DFT results

r2SCAN+rVV10 predicts that the etch step (*Si)3Si(OCH3) + H2O(g) → (*Si)2Si(OCH3)(OH) + *SiH (H2O breaking the Si-Si back bond) on Si(111) surface with each topmost Si atom bonded to one H atom (1.15 nm² surface cell) has a change in the cell's outward dipole (at the transition state, from the surface before the step) of 0.28 e Å, a Hirshfeld charge of the reacting O atom (at the transition state) of -0.15 e, a Hirshfeld charge of the reacting H atom (at the transition state) of 0.05 e and a change in the cell's outward dipole (with the products adsorbed, from the surface before the step) of 0.22 e Å.